{"formula": "monoclinic Hf31RuO64", "sg": "Cm", "xc": "r2SCAN", "remark": "the magnetic order is undecided", "net spin moment [μB/atom]": 0.02}
{"formula": "orthorhombic NdTa2O5N", "sg": "Pnma", "xc": "HSE06", "remark": "4f levels left out", "theoretical E_gap [eV]": 3.48}
{"formula": "monoclinic MnCr6Hf4VO32 (001)", "sg": "Cm", "xc": "r2SCAN+rVV10", "ionization potential (semilocal DFT) [eV]": 8.53, "EA (semi-local DFT) [eV]": 7.53}
{"formula": "tetragonal BaSnO", "sg": "P4/nmm", "xc": "r2SCAN+rVV10", "shear modulus of elasticity [GPa]": 17, "Young's modulus [GPa]": 46}
{"formula": "monoclinic (CO2)2(SO3)", "sg": "P2_1", "case": "(103)-oriented surface", "xc": "r2SCAN+rVV10", "E_surf [J/m2]": 0.14}
{"formula": "tetragonal Mg4Te3Se", "sg": "P-4m2", "xc": "the Wannier-Mott model (on r2SCAN's masses and permittivity)", "remark": "by the Wannier-Mott model", "theoretical electron–hole binding energy counted in the optical gap E_opt [eV]": 0.10}
{"formula": "rhombohedral Ga2Se2S (0001)", "sg": "R3m", "xc": "r2SCAN+rVV10", "remark": "may be polar", "E_surf [J/m2]": 0.22}
{"formula": "CrCoAs", "sg": "P-62m", "xc": "r2SCAN", "atomic volume [Å³/atom]": 13.3}
{"formula": "trigonal Zr4Se7S", "sg": "P3m1", "xc": "the study of doping limits (r2SCAN+rVV10, against HSE06's band edges)", "p-type dopability limit above the valence band edge [eV]": 0.26, "n-type doping limit below the conduction band minimum [eV]": -0.81}
{"formula": "LiAlSn2S4", "sg": "P-1", "xc": "HSE06+D3", "theoretical E_gap [eV]": 2.25}
{"formula": "orthorhombic Li2SiTeSe2", "sg": "Cmc2_1", "xc": "r2SCAN+rVV10", "theoretical E_gap [eV]": 2.33}
{"formula": "La8Sn3BiON2F", "sg": "P21", "xc": "r2SCAN", "crystallographic density Dx [g/cm3]": 6.17, "energy relative to competing phases [meV/atom]": 98, "E_coh per atom [eV/atom]": 5.21}
{"formula": "IrInSn", "sg": "F-43m", "case": "(331) surface", "xc": "r2SCAN", "E_surf [J/m2]": 1.01}
{"formula": "cubic Pt2Ga (210)", "sg": "Fm-3m", "xc": "r2SCAN", "E_surf [J/m2]": 1.49}
{"formula": "orthorhombic Zn3Ti2O7 (100)", "sg": "Cmc2_1", "xc": "r2SCAN", "ionization energy [eV]": 6.47}
{"formula": "NpZrN2", "sg": "R-3m", "xc": "r2SCAN", "max. atomic moment [μ_B]": 2.98, "saturation magnetisation μ_0M_s [T]": 0.00, "magnitude of the spin polarisation of the Fermi-level density of states [%]": 0.00, "FM stabilisation energy against the most favourable competing order [meV per magnetic atom]": -24}
{"formula": "orthorhombic Co24OsPt23 (311)", "sg": "Cmmm", "xc": "r2SCAN", "adsorption energy of H2O calculated with the r²SCAN functional [eV]": -0.58, "adsorption energy of NH3 calculated with the r²SCAN functional [eV]": -1.19, "H2O adsorption energy minus NH3 adsorption energy with the r2SCAN meta-GGA functional [eV]": 0.61}
{"formula": "NaLiZnGa2Te5", "sg": "P212121", "xc": "r2SCAN+rVV10", "crystallographic density Dx [g/cm3]": 5.08, "energy relative to competing phases [meV/atom]": 33, "E_coh per atom [eV/atom]": 2.95}
{"formula": "monoclinic V4MoC4", "sg": "P2_1/c", "xc": "r2SCAN", "shear modulus of elasticity [GPa]": 172, "Young's modulus [GPa]": 417}
{"formula": "orthorhombic Sc2Zr3In10Pb5 (101)", "sg": "F222", "xc": "r2SCAN", "work function [eV]": 3.89}
{"formula": "LuAl23B48", "sg": "R-3m", "xc": "r2SCAN", "theoretical E_gap [eV]": 0.00}
{"formula": "monoclinic KCr2O4", "sg": "P2_1/m", "xc": "r2SCAN+U", "remark": "the magnetic order is undecided", "net spin moment [μB/atom]": 0.71}
{"formula": "orthorhombic LuBi2Cu3O3Se3", "sg": "Pmmn", "xc": "r2SCAN", "shear modulus of elasticity [GPa]": 36, "Young's modulus [GPa]": 96}
{"formula": "MgCl2", "sg": "P42/mnm", "xc": "HSE06", "theoretical minimum direct band gap [eV]": 6.08, "experiment": "MgCl2 (R-3m): band gap = 9.2 eV"}
{"formula": "orthorhombic MgRh3Ge2", "sg": "Pnma", "xc": "r2SCAN", "bulk modulus B0 [GPa]": 131}
{"formula": "orthorhombic NaHf2Ta4Bi2 (001)", "sg": "Pmmm", "xc": "r2SCAN", "remark": "on (001), next to Hf and Ta", "H2 dissociated-state energy with the fragments next to each other (r2SCAN meta-GGA) [eV]": -1.03}
{"formula": "triclinic La4W6O23F", "sg": "P-1", "xc": "HSE06", "atomic volume [Å³/atom]": 15.3}
{"formula": "triclinic PbSc23Se24S24", "sg": "P1", "xc": "r2SCAN", "atomic volume [Å³/atom]": 21.8}
{"formula": "orthorhombic YPd4AgHg (010)", "sg": "Cmmm", "xc": "RPBE", "energy of oxygen adsorption with the revised Perdew–Burke–Ernzerhof (RPBE) functional [eV]": 2.77}
{"formula": "monoclinic Li3Ca2PN4 (10-2)", "sg": "P2_1/m", "xc": "r2SCAN", "E_surf [J/m2]": 0.91}
{"formula": "tetragonal Nb5Cu4Si4", "sg": "I4/m", "xc": "r2SCAN", "crystallographic density Dx [g/cm3]": 7.42, "energy relative to competing phases [meV/atom]": -13, "E_coh per atom [eV/atom]": 5.65, "D(EF) [per eV per atom]": 0.28}
{"formula": "rhombohedral La3BiO6", "sg": "R-3", "xc": "HSE06", "theoretical minimum direct band gap [eV]": 3.97}